| Compound | Space group | System | Method | Remark | Result |
|---|---|---|---|---|---|
| sinoite (disilicon dinitride oxide) | - | Pt-for-Si substitution | DD-RSH-CAM | - | lowest value of q among the stable charge states -4 e |
| nickel monosilicide | Pmmn | with the a axis shorter than b | r2SCAN + Boltzmann transport | this method missed its lab check | phonon-limited electrical resistivity along a at 373 K 15.0 μΩ cm; phonon-limited electrical resistivity along b at 373 K 14.4 μΩ cm; c-axis phonon-limited resistivity at 373 K 9.00 μΩ cm; orientationally averaged phonon-limited resistivity at 373 K 12.1 μΩ cm |